DFT results

Q: What does r²SCAN give for monoclinic La4RhO7 (C2/m, No. 12)?
A: The G is 53.1 GPa, the Young's modulus (Y) is 140 GPa, the Poisson ratio is 0.32, the density is 6.89 g/cm^3, the incompressibility K is 119 GPa and the universal anisotropy is 1.2.